At the DFT-r2SCAN level, the (110) surface plane of Pd3AgS4 (No. 84) shows a surface energy σ of 0.7 J/m2.
According to DFT-r2SCAN, the (001) surface plane of CdCa4O5 (No. 87) has a surface energy σ of 0.8 J/m2.